Zn7Pd2Mg3 [R-3m, rhombohedral] by r2SCAN meta-GGA => shear modulus G 42.9 GPa, elastic modulus (E) 110 GPa, lateral contraction ratio ν 0.29, crystallographic density D_x 6.42 g/cm³, B 86.5 GPa, universal anisotropy index A^U 0.09
Sr4N2F5 [Immm, orthorhombic] by r2SCAN meta-GGA => shear modulus G 30.2 GPa, elastic modulus (E) 78.2 GPa, lateral contraction ratio ν 0.29, crystallographic density D_x 4.12 g/cm³, B 63.1 GPa, universal anisotropy index A^U 0.45
CaNb2Al4 [I4/mmm] by r2SCAN meta-GGA => shear modulus G 64.6 GPa, elastic modulus (E) 160 GPa, lateral contraction ratio ν 0.24, crystallographic density D_x 4.21 g/cm³, B 100 GPa, universal anisotropy index A^U 0.49
MgCoCrS4 [Imma] by r2SCAN meta-GGA => shear modulus G 39.2 GPa, elastic modulus (E) 103 GPa, lateral contraction ratio ν 0.32, crystallographic density D_x 3.53 g/cm³, B 95.2 GPa, universal anisotropy index A^U 0.71
AgRuSrP [P4/nmm, tetragonal] by r2SCAN meta-GGA => shear modulus G 27.7 GPa, elastic modulus (E) 72.9 GPa, lateral contraction ratio ν 0.32, crystallographic density D_x 6.24 g/cm³, B 60.6 GPa, universal anisotropy index A^U 4.6
FeSr4SbO8 [Cmmm, orthorhombic] by r²SCAN+U => shear modulus G 67.1 GPa, elastic modulus (E) 171 GPa, lateral contraction ratio ν 0.27, crystallographic density D_x 5.51 g/cm³, B 122 GPa, universal anisotropy index A^U 0.10
Cd3Er [Cmcm, orthorhombic] by r2SCAN meta-GGA => shear modulus G 29.8 GPa, elastic modulus (E) 77.6 GPa, lateral contraction ratio ν 0.30, crystallographic density D_x 9.19 g/cm³, B 64.9 GPa, universal anisotropy index A^U 0.89
MgMnSiO4 [Pnma] by r²SCAN+U => shear modulus G 62.8 GPa, elastic modulus (E) 162 GPa, lateral contraction ratio ν 0.29, crystallographic density D_x 3.68 g/cm³, B 127 GPa, universal anisotropy index A^U 0.34